Calculated properties

Zn impurity at the hcp Ru (20$\bar{2}$1)[1$\bar{2}$10] symmetric tilt GB, substituting for Ru, 1.39 solute atoms per nm² by LAK + Landauer transport (remark: the same calculation in r2SCAN missed its lab check on pure metals' clean boundaries; may not be converged) → excess specific resistance relative to the clean boundary 0.086 fΩ m², resistance-area product 0.553 fΩ m², average electron reflection coefficient 45.4 %, G/A (Landauer) 0.8219 ×10¹⁵ S/m²
Co at the Σ7 (321) symmetric tilt boundary with a [$\bar{1}$11] tilt axis in fcc iridium, substituting for Ir, 1.21 solute atoms per nm² by PBEsol + Landauer transport (remark: the same calculation in r2SCAN missed its lab check on pure metals' clean boundaries; what a magnetic solute adds depends strongly on the functional; may not be converged) → excess specific resistance relative to the clean boundary 0.027 fΩ m², resistance-area product 0.751 fΩ m², average electron reflection coefficient 60.3 %, G/A (Landauer) 0.8023 ×10¹⁵ S/m²
molybdenum at a Σ5 coincidence-site-lattice symmetric tilt boundary in fcc Cu, (210) plane and [001] tilt axis, substituting for Cu, 1.17 solute atoms per nm² by PBEsol + Landauer transport (remark: the same calculation in r2SCAN missed its lab check on pure metals' clean boundaries; what a magnetic solute adds depends strongly on the functional; the functionals differ on the solute's moment; may not be converged; its magnetic state is unsure) → excess specific resistance relative to the clean boundary 0.333 fΩ m², resistance-area product 0.472 fΩ m², average electron reflection coefficient 35.4 %, G/A (Landauer) 0.7498 ×10¹⁵ S/m²
Ru impurity at the fcc Rh Σ9 (114)[1$\bar{1}$0] symmetric tilt GB, substituting for Rh, 0.82 solute atoms per nm² by PBEsol + Landauer transport (remark: the same calculation in r2SCAN missed its lab check on pure metals' clean boundaries; may not be converged) → excess specific resistance relative to the clean boundary 0.007 fΩ m², resistance-area product 0.426 fΩ m², average electron reflection coefficient 50.1 %, G/A (Landauer) 1.175 ×10¹⁵ S/m²
ruthenium substituting for Cu at the (211) twin boundary in θ-CuAl$_2$, 2.71 solute atoms per nm² by PBEsol + Landauer transport (remark: the same calculation in r2SCAN missed its lab check on pure metals' clean boundaries; may include another fault beside the boundary; may not be converged) → excess specific resistance relative to the clean boundary 0.193 fΩ m², resistance-area product 1.06 fΩ m², average electron reflection coefficient 51.1 %, G/A (Landauer) 0.4825 ×10¹⁵ S/m²
Sn at the [1$\bar{1}$0]-tilt Σ3 (111) symmetric grain boundary in bcc W, substituting for W, 1.44 solute atoms per nm² by PBEsol with spin–orbit coupling + Landauer transport (remark: the same calculation in r2SCAN missed its lab check on pure metals' clean boundaries; the functionals differ widely on the added resistance; may not be converged) → excess specific resistance relative to the clean boundary 0.090 fΩ m², resistance-area product 1.53 fΩ m², average electron reflection coefficient 54.7 %, G/A (Landauer) 0.3578 ×10¹⁵ S/m²
substitutional Ta on Ti sites at the (113) twin boundary in C54 TiSi$_2$, 2.79 solute atoms per nm², with a the shortest axis and c the longest by LAK + Landauer transport (remark: the same calculation in r2SCAN missed its lab check on pure metals' clean boundaries; the solute hardly binds there; the solute's site lies off the boundary plane; may not be converged) → excess specific resistance relative to the clean boundary 0.23 fΩ m², resistance-area product 1.89 fΩ m², average electron reflection coefficient 53.3 %, G/A (Landauer) 0.2822 ×10¹⁵ S/m²
Mg at the Σ13 (510) symmetric tilt boundary with a [001] tilt axis in bcc molybdenum, substituting for Mo, 1.32 solute atoms per nm² by PBEsol + Landauer transport (remark: the same calculation in r2SCAN missed its lab check on pure metals' clean boundaries; may not be converged) → excess specific resistance relative to the clean boundary 0.208 fΩ m², resistance-area product 0.768 fΩ m², average electron reflection coefficient 49.4 %, G/A (Landauer) 0.6432 ×10¹⁵ S/m²